Computed values

transition-state theory on HSE06-D3(BJ)//r2SCAN+rVV10 predicts that bis(cyclopentadienyl)ruthenium adsorbed on SiO₂ (amorphous, 4.1 surface F per nm²) (supercell area of 1.45 nm²) (remark: not checked against measurements; one patch of a glass that a learned potential made; the slab has a lower form) has an activation energy of non-dissociative desorption at 250 °C (Arrhenius) of 0.61 eV, a lg(k_des/s⁻¹), molecular desorption, T = 150 °C of 8.9, a lg(k_des/s⁻¹), molecular desorption, T = 250 °C of 10.3, a lg(k_des/s⁻¹), molecular desorption, T = 350 °C of 11.2 and a lg(k_des/s⁻¹), molecular desorption, T = 450 °C of 11.9.

rev-vdW-DF2//r2SCAN+rVV10 gives the reaction HfCl4 → HfCl3* + Cl* at a full inhibitor layer of butanethiol (bound by BuSH + OH* → C4H9S* + H2O; 5.2 per nm²) on amorphous InGaZnO₄ with 6.9 OH per 100 Å² of surface (supercell area of 1.16 nm²) (remark: not checked against measurements; a surface atom is drawn up, over an unknown barrier; one patch of a glass that a learned potential made; the slab has a lower form; the top may be a constrained point on the way into the layer) an energy of the transition state with respect to the separated reactants of 0.77 eV and a ΔE_TS, inhibited minus uninhibited surface, each at its best site of 2.29 eV.

r2SCAN+rVV10 predicts that the reaction AlHMe2 → C2H6Al* + H* (by C-H scission, on the surface's metal atoms; AlHMe2 = hydridodimethylaluminium) at a full inhibitor layer of aniline (bound by aniline → C6H6N* + ½ H2; 4.5 per nm²), less one molecule per cell, on bare TiN(100) (1.78 nm² cell) has a q_B(reacting Ti, TS) from Bader charge analysis of 1.90 e, a q_B(reacting C, TS) from Bader charge analysis of -1.06 e and a q_B(reacting H, TS) from Bader charge analysis of -0.23 e.

transition-state theory on HSE06-D3(BJ)//r2SCAN+rVV10 predicts that MoO2Cl2 adsorbed on a full inhibitor layer of bis(dimethylamino)dimethylsilane (bound by SiMe2(NMe2)2 + H* → SiC4H12N* + C2H7N; 1.7 per nm²) on amorphous HfO₂ with 6.7 OH per 100 Å² of surface (surface cell area 1.19 nm², p = 10 Pa) (remark: not checked against measurements; one patch of a glass that a learned potential made; with estimated vibrations) has a base-10 logarithm of the equilibrium fractional coverage of the intact adsorbate at 400 °C, without reactions of -1.3.

transition-state theory on optB88-vdW//r2SCAN+rVV10 gives the reaction Ru(tmm)(CO)3 → Ru(CO)3* + tmm* (Ru(tmm)(CO)3 = tricarbonyl(trimethylenemethane)ruthenium) on clean Cu(111) surface (surface cell area 0.88 nm², p = 10 Pa) (remark: r2SCAN+rVV10 missed its lab check on sticking probabilities; a lower, reacted state exists; crowded by its periodic images; the product can fall back, so it assumes a further step that takes 1 s; the saddle covers only part of the step; the saddle may be that of another motion; with estimated vibrations) a common logarithm of the net per-site reaction rate in s⁻¹ at 150 °C, competition from other reactions ignored of -2.1, a common logarithm of the net per-site reaction rate in s⁻¹ at 250 °C, competition from other reactions ignored of -4.2, a common logarithm of the net per-site reaction rate in s⁻¹ at 350 °C, competition from other reactions ignored of -5.7 and a common logarithm of the net per-site reaction rate in s⁻¹ at 450 °C, competition from other reactions ignored of -6.6.

optB88-vdW//r2SCAN+rVV10 predicts that Mo(CO)6 adsorbed on bare Co(0001) (0.84 nm² cell) (remark: not checked against measurements; a lower, reacted state exists) has a non-dissociative adsorption energy (negative if bound) of -2.15 eV.

transition-state theory on HSE06-D3(BJ)//r2SCAN+rVV10 gives the reaction Mo(C6H6)2 → Mo(C6H6)* + C6H6 on amorphous MoO₃ with 4.1 × 10¹⁴ OH/cm² (model of Mo native oxide) (surface cell area 1.46 nm², p = 10 Pa) (remark: r2SCAN+rVV10 missed its lab check on sticking probabilities; a higher saddle may lie on the way; a lower path may exist; from a constrained structure, not a true saddle; its electronic state is in doubt; one patch of a glass that a learned potential made; other bonds change too; the path was followed in a higher electronic state; with estimated vibrations) a log10 of the forward rate constant from the adsorbed state (s⁻¹) at 250 °C of 3.0.

transition-state theory on optB88-vdW//r2SCAN+rVV10 predicts that the reaction [C2H3O2]* + Ru(EtCp)2 → EtCp* + [C2H3O2]Ru(EtCp)* (Ru(EtCp)2 = bis(ethylcyclopentadienyl)ruthenium) at a full inhibitor layer of acetic acid (bound by AcOH + OH* → C2H3O2* + H2O; 3.8 per nm²), less one molecule per cell, on amorphous-like RuO₂ layer on Ru(0001) with 3.8 surface OH per nm² (modelling Ru's native oxide) (surface cell area 1.57 nm², p = 10 Pa) (remark: not checked against measurements; from a constrained structure, not a true saddle; its electronic state is in doubt; one patch of a glass that a learned potential made; the reference layer relaxed to a lower form; with estimated vibrations) has a log10 of the forward rate constant from the adsorbed state (s⁻¹) at 250 °C of -8.2.

transition-state theory on r2SCAN+rVV10 gives the reaction [C4H9O3P]H* + Hf(NMe2)4 → [C4H9O3P]Hf(NMe2)3* + HNMe2 (Hf(NMe2)4 = tetrakis(dimethylamido)hafnium) at a full inhibitor layer of butylphosphonic acid (bound by BuPO3H2 → PC4H10O3* + H*; 2.8 per nm²) on OH-covered wurtzite CoO(0001) (5.7 bridging OH/nm²) as a model for the native oxide on Co (surface cell area 1.40 nm², p = 10 Pa) (remark: not checked against measurements; an upper limit; with estimated vibrations) a log10 of the reaction probability per impingement at T = 250 °C of 0.0.

transition-state theory on rev-vdW-DF2//r2SCAN+rVV10 gives tetrakis(dimethylamido)hafnium adsorbed on a full inhibitor layer of bis(dimethylamino)dimethylsilane (bound by SiMe2(NMe2)2 → SiC4H12N* + C2H6N*; 1.3 per nm²) on clean distorted cubic-phase TaN(100) (surface cell area 1.54 nm², p = 10 Pa) (remark: not checked against measurements; its electronic state is in doubt; the ideal slab's distortion is peculiar to this cell; with estimated vibrations) a base-10 logarithm of the equilibrium fractional coverage of the intact adsorbate at 250 °C, without reactions of -9.0.

r2SCAN+rVV10 predicts that the reaction [C4H9S]* + MoO2Cl2 → Cl* + [C4H9S]MoO2Cl* at a full inhibitor layer of butanethiol (bound by BuSH → C4H9S* + ½ H2; 6.1 per nm²) on bare W(110) (1.48 nm² cell) (remark: not checked against measurements) has a reaction energy before product desorption, relative to the separated reactants of -1.32 eV and a reaction energy from the separated reactants to the separated products of 2.37 eV.

optB88-vdW//r2SCAN+rVV10 predicts that the reaction O-H* + Mo(NMe2)4 → O-Mo(NMe2)3* + HNMe2 (Mo(NMe2)4 = tetrakis(dimethylamido)molybdenum) on amorphous WO₃ slab with a surface OH density of 4.1 per nm², modeling the native oxide on tungsten (supercell area of 1.46 nm²) (remark: not checked against measurements; one patch of a glass that a learned potential made) has a reaction energy before product desorption, relative to the separated reactants of -2.65 eV, a reaction energy from the separated reactants to the separated products of -1.63 eV, a ΔE_rxn (separated reactants → separated products, surface annealed) of -1.70 eV and a ΔE_des (gaseous product) of 1.03 eV.

optB88-vdW//r2SCAN+rVV10 gives the reaction [C4H9S]* + HfCl4 → Cl* + [C4H9S]HfCl3 at a full inhibitor layer of butanethiol (bound by BuSH → C4H9S* + ½ H2; 5.7 per nm²), less one molecule per cell, on clean Ir(111) surface (supercell area of 1.59 nm²) (remark: not checked against measurements; from a constrained structure, not a true saddle; the top may be a constrained point on the way into the layer) an energy of the transition state with respect to the separated reactants of 0.78 eV.

optB88-vdW//r2SCAN+rVV10 predicts that HfCl4 adsorbed on a full inhibitor layer of (dimethylamino)trimethylsilane (bound by SiMe3(NMe2) → SiMe3(NMe2)*; 0.9 per nm²) on Al₂O₃ (amorphous, 7.2 surface F per nm²) (supercell area of 1.11 nm²) (remark: not checked against measurements; includes a rearrangement of the surface; one patch of a glass that a learned potential made; the slab has a lower form) has a non-dissociative adsorption energy (negative if bound) of -1.41 eV.

transition-state theory on r2SCAN+rVV10 (no better than guessing on published processes) predicts that the initial uptake of MoCl5 with no inhibitor on bare Mo(110) versus α-cristobalite SiO2(101) with 4.9 Cl per nm² (precursor at 10 Pa) (remark: this method missed its lab check on sticking probabilities; first steps on ideal surfaces, not a film's selectivity; the limits are for a further step that takes 1 s or no time; this approach missed its lab check on selectivity; uptake on Mo(110) may be too high) has a lower limit of log10 of the uptake rate on Mo(110) over that on chlorinated cristobalite (400 °C) of 13.5, a lower limit of log10 of the uptake rate on Mo(110) over that on chlorinated cristobalite (550 °C) of 11.9, a upper limit of log10 of the uptake rate on Mo(110) over that on chlorinated cristobalite (400 °C) of 14.7 and a upper limit of log10 of the uptake rate on Mo(110) over that on chlorinated cristobalite (550 °C) of 15.0.

rev-vdW-DF2//r2SCAN+rVV10 predicts that the reaction N-H* + Ru(PhEt)(Et-chd) → N-Ru(PhEt)(Et-chd·H)* (Ru(PhEt)(Et-chd) = (1-ethyl-1,4-cyclohexadiene)(ethylbenzene)ruthenium) on amorphous Si₃N₄ surface with 4.3 F atoms and 4.3 NH groups per nm² (supercell area of 1.16 nm²) (remark: not checked against measurements; its edge-sharing tetrahedra may be unusually reactive; one patch of a glass that a learned potential made; the path runs on past a lower product; the slab has a lower form) has a reaction energy before product desorption, relative to the separated reactants of 0.41 eV.